At the PBE+D3(BJ) level, Sb substituting for Se (site 2 of 5) in Mo4Se5Te3 [P3m1] (1 in 15) shows a substitutional energy of 1.68 eV.